* Ti2Rh (No. 63), neutral Ti-site vacancy (next to 4 Rh and 10 Ti), Ti-rich environment, 36 atoms per supercell: PET-OMat-S (machine-learned potential) defect formation energy 2.04 eV
* MgCu5(10-10) surface (No. 155), 7.8 Å slab: HSE work function 3.95 eV
* HfZr2Ga2(100) surface (No. 127), 10.8 Å slab: v2-sregTM density of states within about 0.2 eV of the Fermi level 1.252 states/eV per atom
* CuZnGaSe3 (No. 8), In-on-Zn substitution, site fraction 1/6: HSE (remark: doubtful: it includes the strain energy of another functional's geometry) substitution energy 1.61 eV
* Cr2ZrS4 (C2/m), (001) surface, 10.8 Å film: HSE calculated band gap 0.00 eV
* hexagonal Laves phase Be2Re(10-10) surface, 3.8 Å slab: GGA-PBEsol density of states within about 0.2 eV of the Fermi level 0.602 states/eV per atom
* Co3PdNi2 (P3m1), (11-20) surface, 5.1 Å film: MACE-MPA-0 (machine-learned potential) surface energy 2.09 J/m2
* Rb2Au2SeTe(010) surface (No. 38), 7.0 Å slab: HSEsol (remark: doubtful: it includes the strain energy of another functional's geometry) surface energy 0.15 J/m2
* LaAgCu2F8 (No. 5): GGA-PBEsol lattice constant a 7.960 Å, lattice constant b 10.29 Å, lattice constant c 5.629 Å
* ZrNbW4 (No. 216), Sc-on-Zr substitution, site fraction 1/4: rev-vdW-DF2 density of states within about 0.4 eV of the Fermi level 0.528 states/eV per atom
* Rh3In (No. 139), Ni-on-Rh substitution (site 2 of 2), 16.7% Ni substitution: WC (remark: doubtful: the smearing may have much effect on the result) net spin moment of the cell 0.000 μB, largest spin moment on one atom 0.000 μB
* Ir2NiO6 (P42/mnm), (001) surface, 4.6 Å film: GGA-PBEsol (remark: doubtful) net moment 0.21 μB/atom
* VMo2 (No. 11): HISS density of states within about 0.2 eV of the Fermi level 0.468 states/eV per atom
* Fe3Pt2Pd (No. 10): GGA-PBEsol energy of formation -0.15 eV/atom
* Gd7O12 (No. 148), S-on-O substitution (3-fold site), site fraction 1/24: HSE calculated widest gap near the Fermi level 4.584 eV, calculated gap between filled and empty levels 4.584 eV, net spin moment of the cell 98 μB, largest spin moment on one atom 6.933 μB
* HgSbTeI (No. 8), In-on-Hg substitution, site fraction 1/6: r²SCAN-L calculated widest gap near the Fermi level 0.290 eV, calculated gap between filled and empty levels 0.000 eV